{"formula": "Hf3InN", "sg": "Cmcm", "case": "Sn substituting for In, 1 in 6", "xc": "PET-OMAD-S (machine-learned potential)", "substitution energy [eV]": -0.5}
{"formula": "ordered RuGe0.5Si0.5", "sg": "Fm-3m", "case": "substitutional iron impurity at the ruthenium site (Fe_Ru), 1 in 16", "xc": "HSE06", "substitution energy [eV]": 2.1}
{"formula": "HfCoSi", "sg": "P4/nmm", "case": "substitutional copper impurity at the cobalt site (Cu_Co), 1 in 8", "xc": "r2SCAN", "substitution energy [eV]": 0.8}
{"formula": "MgY2Al", "sg": "P4/mmm", "case": "substitutional gallium impurity at the aluminum site (Ga_Al), 1 in 8", "xc": "PET-OMAD-S (machine-learned potential)", "substitution energy [eV]": -0.4}
{"formula": "Bi3TeSe3", "sg": "P21/m", "case": "Sb substituting for Bi (next to 4 Se and 2 Te), 1 in 12", "xc": "PBEsol", "substitution energy [eV]": 0.2}
{"formula": "CaN6", "sg": "Fddd", "case": "substitutional arsenic impurity at the nitrogen site (As_N) (2-fold site), 1 in 36", "xc": "r2SCAN+rVV10", "substitution energy [eV]": 3.3}
{"formula": "NiAs-type TiSe", "sg": "P63/mmc", "case": "Ru substituting for Ti, 1 in 18", "xc": "HSE06", "substitution energy [eV]": 2.6}
{"formula": "ScAl2GaO6", "sg": "R3", "case": "Ge substituting for Al (site 2 of 2), 1 in 8", "xc": "MACE-MPA-0 (machine-learned potential)", "substitution energy [eV]": 3.9}
{"formula": "Pt2AuTe3", "sg": "P-3m1", "case": "substitutional selenium impurity at the tellurium site (Se_Te), 1 in 18", "xc": "PBEsol", "substitution energy [eV]": 0.0}
{"formula": "Ge2O3", "case": "substitutional selenium impurity at the oxygen site (Se_O) in a sheet, 1 in 18", "xc": "r2SCAN", "substitution energy [eV]": 3.5}
{"formula": "ordered Sb2Se0.5Te2.5", "sg": "R3m", "case": "substitutional arsenic impurity at the selenium site (As_Se), 1 in 4", "xc": "LDA", "substitution energy [eV]": 0.6}
{"formula": "NaBeSb", "sg": "P63/mmc", "case": "substitutional silicon impurity at the antimony site (Si_Sb), 1 in 8", "xc": "PBEsol", "remark": "doubtful", "substitution energy [eV]": 1.5}
{"formula": "A15 Mo3Sn", "sg": "Pm-3n", "case": "W substituting for Sn, 1 in 8", "xc": "optB88-vdW", "remark": "doubtful: it includes the strain energy of another functional's geometry", "substitution energy [eV]": -0.1}
{"formula": "NbSnS2Se2", "sg": "P-3m1", "case": "substitutional iron impurity at the tin site (Fe_Sn), 1 in 4", "xc": "r2SCAN+rVV10", "remark": "doubtful: the run may have ended in a false, metastable or unconverged electronic or spin state", "substitution energy [eV]": 0.7}
{"formula": "Ta2CrB2", "sg": "P4/mbm", "case": "C substituting for B, 1 in 12", "xc": "HSE06", "substitution energy [eV]": 1.2}
{"formula": "ZnGePAs", "sg": "Cc", "case": "substitutional tellurium impurity at the phosphorus site (Te_P), 1 in 8", "xc": "HSE06", "remark": "doubtful: it includes the strain energy of another functional's geometry", "substitution energy [eV]": 1.4}
{"formula": "Rb4PbBr6", "sg": "R-3c", "case": "substitutional gallium impurity at the lead site (Ga_Pb), 1 in 4", "xc": "PBEsol", "substitution energy [eV]": 1.2}
{"formula": "CaRh3O4", "sg": "Pm-3n", "case": "substitutional fluorine impurity at the oxygen site (F_O), 1 in 16", "xc": "PBEsol", "substitution energy [eV]": 0.1}
{"formula": "Sc6O5", "sg": "C2/m", "case": "substitutional fluorine impurity at the oxygen site (F_O) (site 3 of 3), 1 in 15", "xc": "HSE06", "substitution energy [eV]": 2.1}
{"formula": "BaAuAl6", "sg": "P4/mmm", "case": "substitutional gallium impurity at the aluminum site (Ga_Al) (5-fold site), 1 in 24", "xc": "HSE06", "substitution energy [eV]": -0.4}
{"formula": "KFeFCl2", "sg": "P4/mmm", "case": "S substituting for F, 1 in 6", "xc": "r2SCAN+rVV10", "substitution energy [eV]": 4.0}
{"formula": "TiPdAu6", "sg": "C2/m", "case": "Cd substituting for Pd, 1 in 4", "xc": "PBEsol", "substitution energy [eV]": -0.2}
{"formula": "TaNb5C3", "sg": "R3", "case": "substitutional titanium impurity at the tantalum site (Ti_Ta), 1 in 4", "xc": "PBEsol", "substitution energy [eV]": 0.0}
{"formula": "magnesium heptaboride", "sg": "C2/m", "case": "substitutional beryllium impurity at the magnesium site (Be_Mg) (2-fold site), 1 in 8", "xc": "PBEsol", "substitution energy [eV]": 1.5}
{"formula": "Pt3Al", "sg": "Pm-3m", "case": "Au substituting for Pt, 1 in 24", "xc": "r2SCAN", "substitution energy [eV]": 0.7}
{"formula": "Cu3Sn", "sg": "I4/mmm", "case": "Li substituting for Cu (site 2 of 2), 1 in 24", "xc": "GAM", "remark": "doubtful: it includes the strain energy of another functional's geometry", "substitution energy [eV]": 0.2}
{"formula": "RuFeTe4", "sg": "P2/m", "case": "S substituting for Te (3-fold site), 1 in 16", "xc": "r2SCAN+rVV10", "substitution energy [eV]": 0.1}
{"formula": "Mn2FeSi", "sg": "I4/mmm", "case": "substitutional arsenic impurity at the silicon site (As_Si), 1 in 8", "xc": "SOGGA", "remark": "doubtful: it includes the strain energy of another functional's geometry", "substitution energy [eV]": 1.1}
{"formula": "HfTaNb", "sg": "P3m1", "case": "substitutional zirconium impurity at the niobium site (Zr_Nb), 1 in 9", "xc": "r2SCAN", "substitution energy [eV]": 0.2}
{"formula": "SrNiAl2", "sg": "Cmcm", "case": "Si substituting for Al, 1 in 16", "xc": "r2SCAN", "substitution energy [eV]": -0.3}
{"formula": "MgNbGa2", "sg": "P4/mmm", "case": "substitutional aluminum impurity at the magnesium site (Al_Mg), 1 in 8", "xc": "r2SCAN+rVV10", "substitution energy [eV]": -0.1}
{"formula": "MgNi2Cu3", "sg": "P6/mmm", "case": "Zn substituting for Mg, 1 in 6", "xc": "SCAN", "remark": "doubtful: it includes the strain energy of another functional's geometry", "substitution energy [eV]": 0.7}